First-principles data

Task: estimate the r2SCAN+rVV10 result for a neutral In atom on Al's site in H-covered AlN(0001) (H on three top atoms in four, 1.00 nm² cell) (remark: includes a rearrangement of the surface; charges from the smooth valence density).
Answer: Bader charge of the In atom (in the top atomic layer (a covered site)) 1.35 e, Bader charge of the In atom (in the top atomic layer (a threefold site)) 1.53 e, Bader charge of the In atom (in the third atomic layer) 1.49 e and Bader charge of the In atom (in the fifth atomic layer) 1.52 e